Computed values

[ωB97M-V//ωB97X-D3(BJ)] gas-phase reaction TiH2F2⁻ → TiHF2⁻ + H (remark: not checked against measurements): dissociation energy at 0 K = 3.02 eV
[LC-ωPBE-D3(BJ)/SMD//B3LYP-D4 with no outer waters and a literature proton hydration energy] the aqueous half-reaction [Co(C2H4NO2)(H2O)4]²⁺ + e⁻ ⇌ [Co(C2H4NO2)(H2O)4]⁺, ligand, in any protonation state: glycinate (remark: the same calculation in ωB97M-V/SMD missed its lab check; the method's mean absolute error on like measurements is 0.44 V): standard reduction potential vs SHE = 1.67 V
[r2SCAN+rVV10] a shorted capacitor of polar (Pca21) ZrO2 (001) between Mo(110) electrodes, 6 cation planes thick, bcc Mo strained to fit the film, abrupt single-domain model, polarization counted from cubic fluorite (remark: this method missed its lab check; the film is so thin that its interfaces distort its middle; includes any change in the interface's bonding): change in the electron barrier on polarization switching (pointing away from the electrode minus toward it) = 0.11 eV, change in the electron barrier on polarization switching (pointing away from the electrode minus toward it, scaled to a thick film) = 0.11 eV, effective screening length = 0.009 Å
[r2SCAN+rVV10] slab model of the tetragonal ZrO2 (001) surface (P42/nmc, free-standing, 6 cation layers), indexed on a 3.6 × 3.6 × 5.2 Å cell, with 3 H2O taken up on each face per 26 Å² cell (remark: not checked against measurements; the film left that phase as it relaxed, and what it became depends on the search): excess energy per surface area (mean of both faces, relative to the crystal and free H2O at 0 K) = -0.545 J/m², energy relative to the bulk monoclinic (P21/c) phase and free H2O at 0 K = -85.7 meV per cation
[rev-vdW-DF2] 2-atom Mo cluster on Cl-covered Si(100)-(2×1), each dimer atom bearing one Cl, lowest form found, including any reaction with the surface (remark: the same calculation in r2SCAN+rVV10 missed its lab check; an atom lies within the surface; may include a change of the surface itself; includes the cost of raising sunken adatoms to the surface; it reacts with the surface, and a lower structure may well be missing): binding energy per atom against isolated adatoms (positive if bound) = 1.03 eV
[r2SCAN+rVV10] adsorbed HCOOH on bare Ta(110), coverage 0.81 per nm², intact: net Bader charge on the adsorbate = -1.26 e, work function change on adsorption = -0.77 eV
[r2SCAN+rVV10//rev-vdW-DF2] bond scission in Mo(NH)(CO)2* to give Mo(CO)2* and NH* on a β-Mo2N(001) slab terminated by Mo and N atoms (remark: this method puts whole depositions too far uphill; the surface itself rearranges): reaction energy (each species adsorbed separately) = -0.26 eV
[rev-vdW-DF2] HCHO* → HCO* + H* on Co/Si-terminated CoSi(100) (remark: this method missed its lab check): activation barrier from the adsorbed reactant = 0.41 eV, energy of the transition state relative to the gas-phase reactant = -1.06 eV
[RPBE] molybdenite (MoS2) (P6_3/mmc), Ta_Mo–N_S pair, 2H polytype, at the measured lattice, charge 0, Cs symmetry, local vibrational mode: the 3rd highest of 4: harmonic wavenumber = 526 cm-1
[TASK on r2SCAN geometries] R3m InGaZnO4 with 25% of the In atoms replaced by Ge (3.1×10²¹ cm⁻³), crystal with Ga and Zn in separate layers, periodic array of neutral dopants, at the undoped r2SCAN lattice, no spin-orbit coupling (remark: not checked against measurements): shift of the valence band edge on doping (aligned at the host's cores) = 0.029 eV, spectral weight kept by the valence band edge = 97 %, share of the valence band edge on Ge = 0.0 %, shift of the conduction band edge on doping (aligned at the host's cores) = -0.440 eV, spectral weight kept by the conduction band edge = 92 %, share of the conduction band edge on Ge = 9.3 %
[PBEsol] tetragonal (P42/nmc) Hf0.25Zr0.75O2 doped with 3.12 at.% Ge (cation basis), stress-free, one quasi-random Zr24Hf7GeO64 cell (remark: the same calculation in r2SCAN+rVV10 missed its lab check): mean static permittivity (at fixed strain) = 47.6, lowest principal static permittivity (at fixed strain) = 20.2, middle principal static permittivity (at fixed strain) = 60.8, highest principal static permittivity (at fixed strain) = 61.7
[PBEsol] SrTiO3 (perovskite, 4 f.u. cell, 1 Zr in place of Ti), (001) film at +1% biaxial strain, space group P1, pseudocubic axes a ≤ b (remark: the same calculation in PBEsol on the r2SCAN+rVV10 structure missed its lab check; for one orientation of the dopants): optical permittivity along a = 5.45, optical permittivity along b = 5.44, optical permittivity along c = 5.49